| crystal | case | theory | magnetic moment enclosed by the atom-centred spheres of the SiO at a simulation time of 87.3 fs [μ_B] | magnetic moment enclosed by the atom-centred spheres of the SiO at a simulation time of 105.3 fs [μ_B] | magnetic moment enclosed by the atom-centred spheres of the SiO at a simulation time of 123.3 fs [μ_B] | magnetic moment enclosed by the atom-centred spheres of the SiO at a simulation time of 142.8 fs [μ_B] | magnetic moment enclosed by the atom-centred spheres of the SiO at a simulation time of 162.3 fs [μ_B] |
|---|---|---|---|---|---|---|---|
| Si0.5Ge0.5(100)-(2 × 1) with singly H-capped dimer atoms and 0.8 × 10¹⁴ cm⁻² of added O | recoil ejection of SiO from the surface, SiO (bridging ligands included) given a 10.31 eV kick normal to and out of the surface, 3 Si-Ge and 1 O-Si bonds to the surface, Si lying 2.83 Å below the top atom, 1.22 nm² lateral cell, 0 K, one MD run | r2SCAN molecular dynamics | 0.20 | 0.14 | 0.07 | 0.01 | 0.00 |